First-principles data

Compound & Symmetry & Case & Functional & Remark & E$_{surf}$ [J/m²] \\
\hline
Cu$_{3}$Ni$_{2}$Co & Pmmm & (110) surface, 8.2 Å thick & EAM (force field) & - & 1.63 \\
BeLiBO$_{3}$ & P$\bar{1}$ & (010) surface, 4.0 Å thick & PET-OMat-S (machine-learned potential) & - & 1.18 \\
SnHfS$_{4}$ & Imma & (110) surface, 10.4 Å thick & r2SCAN & - & 0.43 \\
ordered InP$_{0.5}$As$_{0.5}$ & R3m & (11$\bar{2}$0) surface, 10.6 Å thick & PET-OMAD-S+D3(BJ) (machine-learned potential) & - & 0.85 \\
Ga3Al2As2Sb3 & R3m & (11-20) surface, 6.4 Å film & PBE & - & 0.52 \\
AlGaCu$_{2}$O$_{4}$ & Pnnm & (001) surface, 7.3 Å thick & LAK & doubtful: it includes the strain energy of another functional's geometry & 1.28 \\
HgGeSb$_{2}$ & R3m & (11$\bar{2}$0) surface, 4.5 Å thick & PBEsol & - & 0.29 \\
Mo$_{2}$Nb & Fmmm & (100) surface, 6.3 Å thick & PET-OMAD-S (machine-learned potential) & - & 3.30 \\
GeSi2C2Sn & Cm & (010) surface, 6.9 Å film & PBEsol+D3 & doubtful: it includes the strain energy of another functional's geometry & 1.51 \\
VCrAs2 & Pmc21 & (010) surface, 6.2 Å film & PBEsol & - & 2.50 \\
HfBa$_{2}$O$_{4}$ & I4/mmm & (001) surface, 13.6 Å thick & PBE & - & 0.50 \\
BaAlSiH & P3m1 & (11-20) surface, 8.6 Å film & MACE-MPA-0 (machine-learned potential) & - & 0.80 \\
ordered RuP$_{0.5}$Sb$_{0.5}$ & Pmn2$_{1}$ & (100) surface, 7.9 Å thick & MACE-MPA-0 (machine-learned potential) & - & 1.19 \\
TiSi & Cmmm & (100) surface, 7.3 Å film & WC & - & 1.83 \\
CoRuGeSi & P2$_{1}$ & (100) surface, 13.9 Å thick & PBEsol & - & 2.20 \\
Al$_{2}$NiCo & P4/mmm & (110) surface, 8.2 Å thick & PET-OMat-S (machine-learned potential) & - & 1.76 \\